(001)-oriented K2Na2ThO4 surface in C2/m, 21.3 Å thick film
functional: r²SCAN
VBM depth below vacuum: 2.81 eV

KAl2NbO6 in C2/c
functional: GGA-PBEsol
remark: without LO-TO splitting
maximum zone-center phonon frequency (no LO-TO splitting): 921 1/cm